Calculated properties

formula, symmetry, case, method, result
Sr2OsGeO6, Fm-3m, -, r2SCAN, total magnetic moment per atom 0.20 Bohr magnetons per atom
SnSrHf2O6, Amm2, -, LDA, cell volume per atom 13.6 Å^3/atom
NbZrCrN3, I4mm, "biaxial ε_∥ = +1%, (001) plane", PET-OMat-S (machine-learned potential), cell volume per atom 11.0 Å^3/atom
Cs2AgCrF6, P-3m1, -, PBE+U, formation energy -2.73 eV atom⁻¹